First-principles data

* CaTiCl5 (C2/c): r2SCAN+D3(BJ) calculated bandgap 0.80 eV